Simulation summary

Task: estimate the HSE06 on r²SCAN geometries result for a Zn atom (neighbours O at 1.96, 2.02, 2.02 and 2.20 Å; nearest metal Zn at 2.81 Å; 2.32 Å from the defect) at an O vacancy (charge +1; the missing O was bonded to 2 In and 2 Zn; nearest metals In at 1.8 Å, Zn at 2.3 Å, Zn at 2.6 Å, In at 2.6 Å and Zn at 3.3 Å) in amorphous indium-zinc oxide (2:1 In:Zn) (remark: a learned potential made the glass; it may ionize in a larger cell; this form is never the stable one in HSE06).
Answer: s-projected atomic spin population (PAW sphere) 0.003 electrons, α minus β p-electron population in the atom's PAW sphere 0.017 electrons and local d spin magnetization in the PAW sphere 0.022 electrons

Task: estimate the HSE result for a N-on-C substitution adjacent to a H interstitial (N_C–H_i) in 4H-SiC (P6_3mc) (4H polytype, charge +1, spin 1/2, on the quasi-cubic site of C, about Cs symmetry, nucleus: Si with 4 C at 1.88 to 1.90 Å, 3.94 Å from the atom with the most spin, mean of 2 alike) (remark: this charge is never the stable one; the isotropic part lacks core polarization).
Answer: ²⁹Si isotropic hf coupling (Axx + Ayy + Azz)/3 -28.0 MHz and b(²⁹Si) (A∥ = a + 2b) -4.29 MHz

Q: What does HSE06 on r²SCAN geometries give for a Ga atom (bonded to 4 O; 3.21 Å from the defect) at an O vacancy holding two H (charge +2; as one H on metal and a hydroxyl; the missing O was bonded to 3 In; nearest metals In at 1.8 Å, In at 2.3 Å, In at 2.3 Å, In at 3.2 Å and In at 3.6 Å) in non-crystalline In–Ga–Zn oxide with [In]:[Ga]:[Zn] = 10:1:1 (remark: such values missed their lab check; a learned potential made the glass)?
A: The ⁷¹Ga QCC (C_Q) is 12.7 MHz.

Q: What does scalar-relativistic r²SCAN give for a single gas-phase pair of neutral N and Xe atoms (lowest electronic state found, interaction energy divided by the bare nuclear Coulomb repulsion) (remark: not checked against measurements)?
A: The Coulomb screening function at an internuclear distance of 0.5 Å is 0.0724, the Coulomb screening function at an internuclear distance of 0.6 Å is 0.0498, the Coulomb screening function at an internuclear distance of 0.7 Å is 0.0354, the Coulomb screening function at an internuclear distance of 0.8 Å is 0.0260, the Coulomb screening function at an internuclear distance of 0.9 Å is 0.0192 and the Coulomb screening function at an internuclear distance of 1 Å is 0.0136.

Task: estimate the HSE06 ΔSCF result for an O atom (bonded to 4 Al at 1.85 to 1.91 Å; 4.5 Å from the defect's centre; 3.5 Å into the amorphous Al2O3 from the interface) at an O vacancy (charge +2; 5.2 Å into the amorphous Al2O3 from the interface) in a stack of amorphous ZrO2 on amorphous Al2O3 (remark: atoms' shifts narrowly missed their lab check; one small model of the interface; includes a wider rearrangement of the stack; includes this model's interface dipole).
Answer: O 1s binding energy shift relative to the average inside the defect-free amorphous ZrO2 2.80 eV

Task: estimate the r²SCAN+rVV10 result for the reaction SiH2* → Si* + H2(g) (elimination from an adsorbed fragment; the group's H leaves with one of its own H atoms) bridging neighbouring atoms of two dimers in one row (Ge and Ge) on Ge-terminated Si(001)-(2×1), clean apart from the reaction site, with Ge as the top atomic layer (periodic surface cell, 2.36 nm²) (remark: the reference surface relaxed to a lower form).
Answer: zero-point correction to the activation barrier -0.12 eV and ZPE contribution to the reaction energy, taken to the separated products -0.15 eV

Task: estimate the ωB97M-V//ωB97X-D3(BJ) result for the gas-phase dissociation SbO2F⁻ → SbO2 + F⁻ (remark: not checked against measurements; unsure, as CCSD(T) disagrees).
Answer: dissociation energy (T = 0 K) 3.72 eV

Task: estimate the rev-vdW-DF2 result for RuO(ads) on C-precovered Ru(0001) with an C areal density of 3.9 × 10^14 cm⁻² (cell cross-section 1.02 nm^2) (remark: this method missed its lab check on clean surfaces; the search may have missed a lower arrangement of the layer).
Answer: formation energy E_f with respect to solid ruthenium and gaseous H2O and H2 1.19 eV and adsorption energy penalty vs. the clean surface (positive = weaker binding) -0.03 eV

Q: What does r²SCAN+rVV10 give for one H2O molecule in x = 1.75 composition of a-SiOₓ modeled by Si40O70 (one amorphous cell, at its Si11O9 ring bottleneck, nearest atom 2.03 Å from the center in the gas-free matrix, minimum penetrant–matrix distance H–O 1.68 Å) (remark: not checked against measurements; the glass is a bond-switching model)?
A: The permeation barrier (highest point on the lowest-barrier path through the glass, relative to the free gas) is 0.27 eV, the energy barrier for diffusion along the easiest path through the glass (highest point minus lowest-energy site) is 0.79 eV and the ΔZPE (permeation barrier) is 0.10 eV.

Task: estimate the ωB97M-V//ωB97X-D3(BJ) result for gaseous AlHF2 (name: difluorohydridoaluminium).
Answer: H 1s component of the MO emptied upon vertical ionization 52 %, F 2p component of the MO emptied upon vertical ionization 29 %, Al 3s component of the MO emptied upon vertical ionization 10 %, Al 3p component of the MO emptied upon vertical ionization 6 % and hole-orbital RMS radius (vertical ionisation) 1.5 Å

Task: estimate the HSE result for O-deficient site (V_O) with 2 H added, close to the a-HfO2/a-InGa3Zn2O8 interface (in the amorphous HfO2, 2.0 Å away from interface 1) (remark: one site in one model; the passivant doesn't stay bonded at the defect).
Answer: integrated spin density in charge state +4 0.00 μB

Q: What does GGA-PBEsol give for Co2LaB2 (I4/mmm) (at the r2SCAN equilibrium geometry)?
A: The ballistic-limit conductance per cross-sectional area, current crossing the (001) plane is 0.602 ×10¹⁵ S/m², the ballistic-limit conductance per cross-sectional area, current crossing the (100) plane is 0.486 ×10¹⁵ S/m², the ballistic-limit conductance per cross-sectional area, current crossing the (110) plane is 0.502 ×10¹⁵ S/m², the ballistic-limit conductance per cross-sectional area, current crossing the (101) plane is 0.502 ×10¹⁵ S/m² and the ballistic-limit conductance per cross-sectional area, current crossing the (111) plane is 0.512 ×10¹⁵ S/m².